ωB97M-V//ωB97X-D3(BJ) gives the gas-phase protolysis MoO2(acac)2 + HI → MoO2(acac)I + Hacac (Hacac: acetylacetone (enol), acac: acetylacetonate) an Eckart tunneling correction factor for the highest transition state at 100 °C of 1, an Eckart tunneling correction factor for the highest transition state at 200 °C of 1, an Eckart tunneling correction factor for the highest transition state at 300 °C of 1 and an Eckart tunneling correction factor for the highest transition state at 400 °C of 1.
ωB97M-V//ωB97X-D3(BJ) predicts that the protonolysis reaction IrH(PF3)4(g) + HCl(g) → IrCl(PF3)4(g) + H2(g) has an Eckart tunneling correction factor for the highest transition state at 100 °C of 1.3, an Eckart tunneling correction factor for the highest transition state at 200 °C of 1.2, an Eckart tunneling correction factor for the highest transition state at 300 °C of 1.1 and an Eckart tunneling correction factor for the highest transition state at 400 °C of 1.1.
ωB97M-V//ωB97X-D3(BJ) gives the gas-phase insertion MoCp2Cl2 + SiH2 → Mo(SiH2Cl)Cp2Cl (remark: spin-contaminated) an Eckart tunneling correction factor for the highest transition state at 100 °C of 1, an Eckart tunneling correction factor for the highest transition state at 200 °C of 1, an Eckart tunneling correction factor for the highest transition state at 300 °C of 1 and an Eckart tunneling correction factor for the highest transition state at 400 °C of 1.
ωB97M-V//ωB97X-D3(BJ) predicts that the gas-phase protolysis Ti(NH2)CpCl2 + NH3 → Ti(NH2)2CpCl + HCl has an Eckart tunneling correction factor for the highest transition state at 100 °C of 1, an Eckart tunneling correction factor for the highest transition state at 200 °C of 1, an Eckart tunneling correction factor for the highest transition state at 300 °C of 1 and an Eckart tunneling correction factor for the highest transition state at 400 °C of 1.
ωB97M-V//ωB97X-D3(BJ) predicts that the gas-phase oxidative addition MoHCp(CO)2 + Si2H6 → MoH(SiH3)2Cp(CO)2 has an Eckart tunneling correction factor for the highest transition state at 100 °C of 1, an Eckart tunneling correction factor for the highest transition state at 200 °C of 1, an Eckart tunneling correction factor for the highest transition state at 300 °C of 1 and an Eckart tunneling correction factor for the highest transition state at 400 °C of 1.
ωB97M-V//ωB97X-D3(BJ) predicts that the protonolysis reaction RuOF4(g) + H2O2(g) → RuO(OOH)F3(g) + HF(g) has an Eckart tunneling correction factor for the highest transition state at 100 °C of 1.3, an Eckart tunneling correction factor for the highest transition state at 200 °C of 1.2, an Eckart tunneling correction factor for the highest transition state at 300 °C of 1.1 and an Eckart tunneling correction factor for the highest transition state at 400 °C of 1.1.
ωB97M-V//ωB97X-D3(BJ) (ωB97X-V for some structures) gives the ligand redistribution RuOF4(g) + Al(C2H5)3(g) → RuO(C2H5)F3(g) + Al(C2H5)2F(g) an Eckart tunneling correction factor for the highest transition state at 100 °C of 1, an Eckart tunneling correction factor for the highest transition state at 200 °C of 1, an Eckart tunneling correction factor for the highest transition state at 300 °C of 1 and an Eckart tunneling correction factor for the highest transition state at 400 °C of 1.
ωB97M-V//ωB97X-D3(BJ) predicts that the gas-phase protolysis MgCp2 + HI → MgCpI + CpH has an Eckart tunneling correction factor for the highest transition state at 100 °C of 1, an Eckart tunneling correction factor for the highest transition state at 200 °C of 1, an Eckart tunneling correction factor for the highest transition state at 300 °C of 1 and an Eckart tunneling correction factor for the highest transition state at 400 °C of 1.
ωB97M-V//ωB97X-D3(BJ) predicts that Nb(N(CH3)2)5 + Si2H6 → Nb(N(CH3)2)4(SiH3) + SiH3N(CH3)2 (silylation, gas phase) has an Eckart tunneling correction factor for the highest transition state at 100 °C of 1, an Eckart tunneling correction factor for the highest transition state at 200 °C of 1, an Eckart tunneling correction factor for the highest transition state at 300 °C of 1 and an Eckart tunneling correction factor for the highest transition state at 400 °C of 1.
ωB97M-V//ωB97X-D3(BJ) gives the gas-phase addition pathway from WOCl4 + HF to W(OH)Cl4F an Eckart tunneling correction factor for the highest transition state at 100 °C of 2.8, an Eckart tunneling correction factor for the highest transition state at 200 °C of 1.8, an Eckart tunneling correction factor for the highest transition state at 300 °C of 1.5 and an Eckart tunneling correction factor for the highest transition state at 400 °C of 1.3.
ωB97M-V//ωB97X-D3(BJ) gives the protonolysis reaction In(CH3)2I(g) + HI(g) → In(CH3)I2(g) + CH4(g) an Eckart tunneling correction factor for the highest transition state at 100 °C of 1.9, an Eckart tunneling correction factor for the highest transition state at 200 °C of 1.5, an Eckart tunneling correction factor for the highest transition state at 300 °C of 1.3 and an Eckart tunneling correction factor for the highest transition state at 400 °C of 1.2.
ωB97M-V//ωB97X-D3(BJ) predicts that the ligand redistribution TaH2Cl3(g) + SiH4(g) → TaH3Cl2(g) + SiH3Cl(g) has an Eckart tunneling correction factor for the highest transition state at 100 °C of 1, an Eckart tunneling correction factor for the highest transition state at 200 °C of 1, an Eckart tunneling correction factor for the highest transition state at 300 °C of 1 and an Eckart tunneling correction factor for the highest transition state at 400 °C of 1.
ωB97M-V//ωB97X-D3(BJ) gives the gas-phase protolysis WO2Cl2 + (CH3)3CNH2 → WO2((CH3)3CNH)Cl + HCl an Eckart tunneling correction factor for the highest transition state at 100 °C of 1.1, an Eckart tunneling correction factor for the highest transition state at 200 °C of 1.1, an Eckart tunneling correction factor for the highest transition state at 300 °C of 1 and an Eckart tunneling correction factor for the highest transition state at 400 °C of 1.
ωB97M-V//ωB97X-D3(BJ) gives the ligand redistribution RuOF4(g) + TiCl4(g) → RuOClF3(g) + TiCl3F(g) an Eckart tunneling correction factor for the highest transition state at 100 °C of 1, an Eckart tunneling correction factor for the highest transition state at 200 °C of 1, an Eckart tunneling correction factor for the highest transition state at 300 °C of 1 and an Eckart tunneling correction factor for the highest transition state at 400 °C of 1.
ωB97M-V//ωB97X-D3(BJ) predicts that the gas-phase protolysis WH2Cp2 + CH3SH → WH2(CH3S)Cp + CpH has an Eckart tunneling correction factor for the highest transition state at 100 °C of 1, an Eckart tunneling correction factor for the highest transition state at 200 °C of 1, an Eckart tunneling correction factor for the highest transition state at 300 °C of 1 and an Eckart tunneling correction factor for the highest transition state at 400 °C of 1.
ωB97M-V//ωB97X-D3(BJ) predicts that Pt(CH3)2(CO)2 + HI → PtH(CH3)2I(CO)2 (gas phase, oxidative addition) has an Eckart tunneling correction factor for the highest transition state at 100 °C of 1.1, an Eckart tunneling correction factor for the highest transition state at 200 °C of 1.1, an Eckart tunneling correction factor for the highest transition state at 300 °C of 1 and an Eckart tunneling correction factor for the highest transition state at 400 °C of 1.
ωB97M-V//ωB97X-D3(BJ) gives the homogeneous gas-phase reaction in which SiH(CH3)2(N(CH3)2) exchanges a ligand with Al(CH3)3 to yield Si(CH3)3(N(CH3)2) and AlH(CH3)2 an Eckart tunneling correction factor for the highest transition state at 100 °C of 1, an Eckart tunneling correction factor for the highest transition state at 200 °C of 1, an Eckart tunneling correction factor for the highest transition state at 300 °C of 1 and an Eckart tunneling correction factor for the highest transition state at 400 °C of 1.
ωB97M-V//ωB97X-D3(BJ) gives the gas-phase abstraction Ti(N(CH3)2)3Cp + CH3 → Ti(CH3NCH2)(N(CH3)2)2Cp + CH4 an Eckart tunneling correction factor for the highest transition state at 100 °C of 3.2, an Eckart tunneling correction factor for the highest transition state at 200 °C of 2, an Eckart tunneling correction factor for the highest transition state at 300 °C of 1.6 and an Eckart tunneling correction factor for the highest transition state at 400 °C of 1.4.
ωB97M-V//ωB97X-D3(BJ) predicts that the protonolysis reaction Ga(C2H5)I2(g) + HI(g) → GaI3(g) + C2H6(g) has an Eckart tunneling correction factor for the highest transition state at 100 °C of 2.2, an Eckart tunneling correction factor for the highest transition state at 200 °C of 1.6, an Eckart tunneling correction factor for the highest transition state at 300 °C of 1.4 and an Eckart tunneling correction factor for the highest transition state at 400 °C of 1.2.
ωB97M-V//ωB97X-D3(BJ) gives the ligand redistribution SiBr4(g) + BCl3(g) → SiBr3Cl(g) + BBrCl2(g) an Eckart tunneling correction factor for the highest transition state at 100 °C of 1, an Eckart tunneling correction factor for the highest transition state at 200 °C of 1, an Eckart tunneling correction factor for the highest transition state at 300 °C of 1 and an Eckart tunneling correction factor for the highest transition state at 400 °C of 1.
ωB97M-V//ωB97X-D3(BJ) predicts that Pt(CH3)2 + HF → PtH(CH3)2F (gas phase, oxidative addition) has an Eckart tunneling correction factor for the highest transition state at 100 °C of 1.9, an Eckart tunneling correction factor for the highest transition state at 200 °C of 1.5, an Eckart tunneling correction factor for the highest transition state at 300 °C of 1.3 and an Eckart tunneling correction factor for the highest transition state at 400 °C of 1.2.
ωB97M-V//ωB97X-D3(BJ) predicts that the gas-phase reaction Ru(acac)2(CO) + cyclo[NHSiH2NHSiH2] → RuH(cyclo[NSiH2NHSiH2])(acac)2(CO) (second reactant: a molecular model of a silazane ring of two Si; surface modeled: silicon nitride; acac: acetylacetonate) has an Eckart tunneling correction factor for the highest transition state at 100 °C of 1, an Eckart tunneling correction factor for the highest transition state at 200 °C of 1, an Eckart tunneling correction factor for the highest transition state at 300 °C of 1 and an Eckart tunneling correction factor for the highest transition state at 400 °C of 1.
ωB97M-V//ωB97X-D3(BJ) gives the gas-phase protolysis SiH(CH3)2(NH2) + NH3 → SiH(CH3)(NH2)2 + CH4 an Eckart tunneling correction factor for the highest transition state at 100 °C of 3, an Eckart tunneling correction factor for the highest transition state at 200 °C of 1.9, an Eckart tunneling correction factor for the highest transition state at 300 °C of 1.5 and an Eckart tunneling correction factor for the highest transition state at 400 °C of 1.3.
ωB97M-V//ωB97X-D3(BJ) gives the protonolysis reaction InHF2(g) + H2(g) → InH2F(g) + HF(g) an Eckart tunneling correction factor for the highest transition state at 100 °C of 2.2, an Eckart tunneling correction factor for the highest transition state at 200 °C of 1.6, an Eckart tunneling correction factor for the highest transition state at 300 °C of 1.4 and an Eckart tunneling correction factor for the highest transition state at 400 °C of 1.3.